Simulation summary

According to HSE, tetragonal Cu3 Ni1 Pt4 (No. 123) (under uniaxial strain of -1.5% in the [100] direction) has a total magnetic moment per atom of 0.20 μB per atom.
According to GGA-PBEsol, trigonal Fe7 Ni2 (No. 164) (+3.6% biaxial (0001) strain at constant perpendicular cell length) has a total magnetic moment per atom of 2.20 μB per atom.
At the GGA-PBEsol level, tetragonal Fe4 Ga3 Ge1 (No. 123) shows a total magnetic moment per atom of 0.20 μB per atom.
At the HISS level, orthorhombic Br2 F2 Ru1 (No. 65) (remark: not the ground state) shows a total magnetic moment per atom of 0.40 μB per atom.